the gas-phase ligand exchange NbCp(CO)4 + Al(CH3)3 → Nb(CH3)(CO)4 + Al(CH3)2Cp was studied in ωB97X-D3(BJ), where its Nb–C internuclear separation for the new bond in the first-listed product equals 2.15 Å, its Mayer's bond order for the new niobium-carbon bond in the first-listed product equals 1.01, its Hirshfeld charge of Nb in the first product equals 0.47 e, its interatomic distance R(Al-C) of the newly created bond in the second product equals 2.26 Å, its Mayer bond index for the Al-C bond formed in the second product equals 1.88 and its partial atomic charge of aluminum in the second product (Hirshfeld method) equals 0.50 e.

Within ωB97X-D3(BJ), an intermediate of the gas-phase ligand exchange NbCp(CO)4 + AlCl3 → NbCl(CO)4 + AlCpCl2 (spin singlet, original and newly formed bonds coexisting) is found to have a niobium–carbon distance for the bond that the reaction cleaves of 2.72 Å, a Nb-C Mayer bond order (bond broken by the reaction) of 0.51, an aluminum–chlorine distance for the bond that the reaction cleaves of 2.19 Å, an Al-Cl Mayer bond order (bond broken by the reaction) of 0.82, a r_Nb–Cl (bond formed during the reaction) of 2.61 Å and a MBO of the Nb–Cl bond that forms in the reaction of 0.48.

Within ωB97X-D3(BJ), the Nb(CH3)3Cl2 + HCOOH → Nb(HCOO)(CH3)2Cl2 + CH4 protolysis transition state in the gas phase (singlet reaction channel) is found to have a breaking niobium–carbon bond distance of 2.38 Å, a Mayer bond order of the breaking Nb–C bond of 0.76, a breaking hydrogen–oxygen bond distance of 1.16 Å, a Mayer bond order of the breaking H–O bond of 0.58, a bond-forming Nb···O distance of 2.20 Å and a BO_Mayer(Nb–O) of the forming bond of 0.41.